Calculated properties

According to HSE06, Nb2TaO6 (P42/mnm, tetragonal) has a net magnetic moment of 0.11 μB per atom.
According to r2SCAN, Al3BN4 (Pmn21) has a bulk modulus of 241 GPa.